When NH₂N* → NH₂* + N* on Mo(111) is calculated with rev-vdW-DF2 (remark: not checked against measurements), the reaction energy relative to isolated adsorbed species, without coadsorbate interactions is -2.02 eV.

When an O atom (bonded to 1 In and 2 Ga; to 1 In, 2 Ga and 1 Zn without the defect; 3.48 Å from the defect) at interstitial H (charge +1; as a hydroxyl; nearest metals In at 2.4 Å, Ga at 2.5 Å, Ga at 2.6 Å, Ga at 2.8 Å and Ga at 3.0 Å) in amorphous In-Ga-Zn oxide (In:Ga:Zn = 1:4:1) is calculated with r²SCAN (remark: such values missed their lab check; a learned potential made the glass), the ¹⁷O NMR quadrupolar coupling parameter C_Q is 5.50 MHz and the asymmetry parameter η of the electric field gradient tensor is 0.08.

When a Zn atom (with a share of the trapped electrons; neighbours O at 1.98, 1.99 and 2.05 Å; nearest metal Ga at 2.51 Å; 1.45 Å from the defect) at an O vacancy (charge 0; the missing O was bonded to 2 Ga and 1 Zn; nearest metals Ga at 1.4 Å, Zn at 1.4 Å, Ga at 2.1 Å, Zn at 3.5 Å and Zn at 3.6 Å) in a-InGaZnO₄ obtained at a quenching rate of 3 K ps⁻¹ is calculated with LAK on r²SCAN geometries (remark: such values missed their lab check; a learned potential made the glass), the C_Q (e²qQ/h) of ⁶⁷Zn is -12.8 MHz and the asymmetry parameter η of the electric field gradient tensor is 0.55.

When a surface Ga atom (bonded to 3 P; 0.6 Å below the surface's top heavy atom; one of 6 alike) of bare GaP(110) is calculated with PBEsol ΔSCF on r²SCAN+rVV10 geometries, the Ga 2p3/2 chemical shift referenced to the substrate's own Ga 2p3/2 line is 0.28 eV.

When the gas-phase dissociative ionization e⁻ + PhNMe2 → Ph⁺ + NMe2 + 2 e⁻ (parent molecule: N,N-dimethylaniline) is calculated with ωB97M-V//ωB97X-D3(BJ), the 0 K thermochemical threshold energy is 12.09 eV.

When a neutral Sr atom interacting with a neutral Nb atom in vacuum (most stable electronic state found, E = 0 for the dissociated atoms) is calculated with scalar-relativistic Hartree-Fock (remark: not checked against measurements), the pair interaction energy at an interatomic distance of 0.7 Å is 777.4 eV, the pair interaction energy at an interatomic distance of 0.8 Å is 492.8 eV, the pair interaction energy at an interatomic distance of 0.9 Å is 319.0 eV, the pair interaction energy at an interatomic distance of 1 Å is 209.5 eV, the pair interaction energy at an interatomic distance of 1.1 Å is 139.0 eV and the pair interaction energy at an interatomic distance of 1.2 Å is 92.49 eV.

When a chromium substitutional in cubic Au (Fm-3m) is calculated with r²SCAN + defect scattering theory (remark: the functionals differ widely), the specific residual resistivity (dilute limit) is 1.93 μΩ cm per at.%.

When magnesium at an interstitial site in rhombohedral GeTe is calculated with DD-RSH-CAM, the Mg–Te nearest-neighbour bond length for charge +2 is 2.77 Å.

We ran ωB97X-D3(BJ) on gaseous CoCl2(NCMe) (name: (acetonitrile)dichlorocobalt) and found that its distance between the central Co atom and a coordinating Cl atom is 2.158 Å, its r(Co-N) is 2.050 Å, its Cl-Co-Cl bond angle is 149 °, its smallest chlorine–cobalt–nitrogen angle is 104 ° and its largest ∠Cl–Co–N is 107 °.

We ran RPBE on the Si vacancy on Si-terminated C40 TaSi2(10-12) (ideal cut, lowest-energy termination) (remark: the same calculation in r2SCAN missed its lab check on pure metals' adatoms; a lower path may exist; uses lower magnetic states in which it wasn't relaxed; this ideal face wouldn't be stable in equilibrium) and found that its hopping barrier across [010] is 1.47 eV and its Arrhenius activation energy for diffusion (formation + migration) at right angles to [010], stoichiometric material at 300 °C is 2.21 eV.

When gaseous PbO (name: lead monoxide) is calculated with ωB97M-V//ωB97X-D3(BJ), the oxygen 2p content of the orbital vacated by vertical electron removal is 82 %, the lead 6p content of the orbital vacated by vertical electron removal is 16 % and the root-mean-square (RMS) radius of the orbital from which the electron is removed in vertical ionization is 1.2 Å.

We ran binary-encounter-Bethe (BEB) theory on Hartree-Fock orbitals with an ωB97M-V threshold on gaseous RuH2(PF3)3 (name: dihydridotris(trifluorophosphine)ruthenium) (remark: not checked against measurements; Hartree-Fock's electronic state may differ from DFT's) and found that its total electron ionization cross section at 10 eV is 0.0292 Å², its total electron ionization cross section at 12 eV is 0.264 Å², its total electron ionization cross section at 15 eV is 1.27 Å², its total electron ionization cross section at 20 eV is 3.48 Å², its total electron ionization cross section at 30 eV is 9.39 Å² and its total electron ionization cross section at 50 eV is 16.0 Å².

We ran ωB97X-D3(BJ) on TaI₅ + SiH₂Cl₂ → TaHI₄ + SiHCl₂I (gas-phase ligand exchange) and found that its ΔS‡(298 K, 1 bar) relative to separated reactants on the singlet surface is -184.8 J/(mol K) and its ΔE_ZPE (singlet TS minus separated reactants) is 2.8 kJ mol⁻¹.

We ran transition-state theory on ωB97M-V//r²SCAN+rVV10 on methoxo(methyl)bis(methylcyclopentadienyl)hafnium adsorbed on a full inhibitor layer of acetylacetone (enol) (bound by Hacac + NH2* → C5H7O2* + NH3; 3.4 per nm²) on a-Si₃N₄ surface bearing 4.3 NH₂ groups and 4.3 NH groups per nm² (supercell area 1.16 nm², p_gas = 10 Pa) (remark: not checked against measurements; one patch of a glass that a learned potential made; the slab has a lower form; with estimated vibrations) and found that its lg θeq for molecular adsorption at 250 °C, with no reactions considered is -6.9.

When an O atom (neighbours Zn at 1.97 Å (which has 4 O), Zn at 1.98 Å (4 O), In at 2.14 Å (5 O), In at 2.22 Å (5 O); 2.64 Å from the defect) at interstitial H (charge 0; as H on metal; nearest metals Zn at 1.7 Å, In at 2.4 Å, Zn at 3.0 Å, In at 3.2 Å and Zn at 3.2 Å) in amorphous 4:2:3 indium-gallium-zinc oxide is calculated with HSE06 on r²SCAN geometries (remark: a learned potential made the glass; the structure isn't a minimum in HSE06; this form is never the stable one in HSE06), the isotropic ¹⁷O hyperfine constant a_iso is -19.0 MHz, the oxygen-17 principal hyperfine parameter A of smallest magnitude is -7.1 MHz, the ¹⁷O hyperfine coupling Ayy (intermediate-magnitude principal value) is -7.4 MHz and the principal ¹⁷O HFCC (largest in magnitude) is -42.5 MHz.

We ran transition-state theory on r²SCAN-D4//PBE0-D3(BJ) on the gas-phase reaction As(NMe2)3 + HF → AsF(NMe2)2 + HNMe2 (remark: not checked against measurements; the reactants first form a complex; the barrier from the reactants' complex may be much higher) and found that its log10 of the pseudo-first-order rate coefficient (s⁻¹) at 200 °C under 100 Pa of the co-reactant is 3.8, its log10 of the pseudo-first-order rate coefficient (s⁻¹) at 300 °C under 100 Pa of the co-reactant is 3.6 and its log10 of the pseudo-first-order rate coefficient (s⁻¹) at 400 °C under 100 Pa of the co-reactant is 3.4.